DFT results

LDA gives Al$_3$GaP$_2$As$_2$ (space group Pm) a mixing energy relative to Al$_2$PAs and Ga$_2$PAs in the Pmn21 structure of -0.361 meV/atom.